TASK run on an O vacancy with added 2 F near the interface of amorphous SiO2 on amorphous InGaZnO4, 5.6 Å into the amorphous SiO2 from interface 1 (remark: one site in one model; the same calculation in HSE06 missed its lab check) finished: transition level above valence band of amorphous InGaZnO4 (+1/0) = 0.52 eV